Computed values

Task: estimate the ωB97M-V//ωB97X-D3(BJ) result for gaseous Rh(allyl)3 (name: tris(allyl)rhodium) (remark: not checked against measurements).
Answer: VIE 7.69 eV, adiabatic ionization energy 7.00 eV, AEA with rearrangement upon electron attachment 0.09 eV and anion VDE (rearranged anion structure) 1.42 eV

Task: estimate the PBE0-D3(BJ)//ωB97X-D3(BJ) result for gaseous FeI2 (name: iron diiodide) (remark: not checked against measurements).
Answer: VIE 9.09 eV and adiabatic EA 2.24 eV

Task: estimate the PBE0-D3(BJ)//ωB97X-D3(BJ) result for gaseous HfCl2(NMe2) (name: dichloro(dimethylamido)hafnium) (remark: not checked against measurements).
Answer: VIE 7.01 eV, adiabatic ionization energy 6.80 eV, vertical EA 0.67 eV, adiabatic EA 0.72 eV and anion vertical electron detachment energy (VEDE) 0.88 eV

Q: What does PBE0-D3(BJ)//ωB97X-D3(BJ) give for gaseous TaCl2(OH) (name: dichloro(hydroxo)tantalum) (remark: not checked against measurements; a ground state's spin is unsure)?
A: The VIE is 7.21 eV, the adiabatic ionization energy is 7.09 eV, the vertical EA is 0.62 eV and the adiabatic EA is 0.92 eV.

Task: estimate the ωB97M-V//ωB97X-D3(BJ) result for gaseous InCl2(OEt) (name: dichloro(ethoxo)indium) (remark: not checked against measurements).
Answer: VIE 10.24 eV, vertical EA 0.71 eV, adiabatic EA 2.11 eV and anion vertical electron detachment energy (VEDE) 3.27 eV

Task: estimate the PBE0-D3(BJ)//ωB97X-D3(BJ) result for gaseous Te(iPr)2 (name: diisopropyltellurium) (remark: not checked against measurements).
Answer: VIE 7.40 eV and adiabatic ionization energy 7.34 eV

Task: estimate the PBE0-D3(BJ)//ωB97X-D3(BJ) result for gaseous SeO (name: selenium monoxide) (remark: not checked against measurements).
Answer: VIE 10.23 eV, adiabatic ionization energy 10.14 eV, vertical EA 1.25 eV and anion vertical electron detachment energy (VEDE) 1.51 eV

Q: What does r²SCAN-D4//ωB97X-D3(BJ) give for gaseous Ge(OAc)2 (name: bis(acetato)germanium) (remark: not checked against measurements)?
A: The VIE is 9.04 eV, the adiabatic ionization energy is 8.46 eV, the AEA with rearrangement upon electron attachment is 0.73 eV and the anion VDE (rearranged anion structure) is 1.99 eV.

Q: What does r²SCAN-D4//ωB97X-D3(BJ) give for gaseous BH2(NMe3) (name: dihydrido(trimethylamine)boron) (remark: not checked against measurements)?
A: The VIE is 5.93 eV and the adiabatic ionization energy is 5.36 eV.

Q: What does B2GP-PLYP-D3(BJ)//ωB97X-D3(BJ) give for gaseous CdF2 (name: cadmium difluoride)?
A: The VIE is 13.07 eV.

Q: What does r²SCAN-D4//ωB97X-D3(BJ) give for gaseous MoCl(NMe2) (name: chloro(dimethylamido)molybdenum) (remark: not checked against measurements)?
A: The VIE is 7.54 eV, the adiabatic ionization energy is 6.79 eV and the vertical EA is 0.47 eV.

Q: What does PBE0-D3(BJ)//ωB97X-D3(BJ) give for gaseous SiMe2(OH) (name: hydroxodimethylsilicon) (remark: not checked against measurements)?
A: The VIE is 7.41 eV, the adiabatic ionization energy is 6.21 eV, the vertical EA is 0.21 eV, the adiabatic EA is 0.78 eV and the anion vertical electron detachment energy (VEDE) is 1.36 eV.